Calculated properties

We ran r2SCAN with HSE06 band edges on a vacant Sr site in β-Sr$_2$SiO$_4$ (site 4e at 0.31 0.16 0.08) (remark: further charges may be stable) and found that its zero-phonon line (ZPL) for electron capture at q = -1 is 4.38 eV, its Franck–Condon relaxation energy on electron trapping by the -1 charge state is 1.54 eV, its average phonon energy for electron capture in charge state -1 is 66 meV, its lower bound on the Huang–Rhys factor S for electron capture in charge state -1 is 23.3, its classical energy barrier to non-radiative electron capture by the defect in charge state -1 is 1.31 eV and its emission peak energy for radiative electron capture in charge state -1 is 2.84 eV.
We ran r2SCAN+rVV10 on the (001) surface plane of In$_2$CuAgSe$_4$ (I$\bar{4}$, #82) (top layer a half layer of Se, then AgIn, from the bulk band edges) and found that its IP is 4.76 eV.
When the (001) surface plane of ordered Mg$_{0.5}$Cd$_{0.5}$S (P$\bar{4}$m2, #115) (top layer a half layer of Cd, then S and Cd and, on the other side, top layer a half layer of Cd, then S and Mg) is calculated with r2SCAN meta-GGA, the γ$_{avg}$ is 0.67 J m-2 and the mean direction-averaged surface stress (tensile positive) is -0.2 N/m.
When the (100) surface of VRhZn (P4/nmm) (ending in VRhZn over VRhZn) is calculated with r2SCAN meta-GGA, the surface energy σ is 2.39 J m-2.
When interstitial O in Bi3(TeO6)(BO3) (P63) is calculated with HSE06 hybrid DFT, the charge-state transition level (0/2+) referenced to the VBM is 0.66 eV, the charge-state transition level (0/2+) under the CBM is 3.37 eV, the charge-state transition level (2−/0) referenced to the VBM is 1.89 eV and the charge-state transition level (2−/0) under the CBM is 2.14 eV.
When the (111) surface plane of antifluorite Rb$_2$Se (Fm$\bar{3}$m, #225) (top layer Rb, then Se, from the bulk band edges) is calculated with HSE06 hybrid DFT, the conduction band minimum below the vacuum level is 0.84 eV.
When the (001) surface of LiBeAs (P4/nmm) (ending in Li over As) is calculated with r2SCAN meta-GGA, the direction-averaged surface stress (tensile positive) is 0.5 N/m.
When a Hf-for-Al substitution next to a Zr-for-Al substitution in wurtzite AlN (P6$_3$mc, #186) is calculated with r2SCAN meta-GGA, the relative energy of the most stable configuration found at 4.37 Å separation (q = +2, closest pair set to zero) is -0.19 eV.
We ran r2SCAN with HSE06 band edges on a La-for-Ba substitution in Ag$_2$BaS$_2$ (P$\bar{3}$m1, #164) (in the growth that favours it most) and found that its energy of formation for net charge +1 with the electron chemical potential at the VBM is -0.29 eV and its energy of formation for net charge 0 with the electron chemical potential at the VBM is 1.66 eV.
When the (10-10) surface of Ba3Ga2ZrO8 (P-3m1) (ending in BaGaO2 over 2 O) is calculated with r2SCAN meta-GGA, the shift of the outer O atoms toward the vacuum, relative to the slab midplane is 0.07 Å, the shift of the outer Ba atoms toward the vacuum, relative to the slab midplane is 0.20 Å and the shift of the outer Ga atoms toward the vacuum, relative to the slab midplane is -0.95 Å.
We ran r2SCAN+rVV10 with HSE06 band edges on a S-for-As substitution in Ge$_2$SiAs$_3$ (C2/m, #12) (site 4i at 0.34 0 0.33, in the growth that favours it most) and found that its energy of formation for net charge +1 with the electron chemical potential at the VBM is 0.67 eV, its energy of formation for net charge 0 with the electron chemical potential at the VBM is 1.73 eV and its energy of formation for net charge -1 with the electron chemical potential at the VBM is 2.97 eV.
We ran r2SCAN+rVV10 on InBiBa$_2$S$_5$ (Cmc2$_1$, #36) and found that its In–S nearest-neighbor distance is 2.42 Å, its Bi–S nearest-neighbor distance is 2.59 Å and its Ba–S nearest-neighbor distance is 3.14 Å.